Computed values

With r2SCAN, we obtain for a tungsten-on-gallium substitution in ordered Ga0.875Al0.125As (F-43m) (atomically ordered alloy, substitution at the 4a Wyckoff site, 4 neighbouring As atoms, average site–As distance 2.46 Å) (remark: this charge state isn't settled) a d_min(W–As), q = 0 of 2.44 angstrom and an off-centre displacement of the W atom at charge 0 of 0.03 angstrom.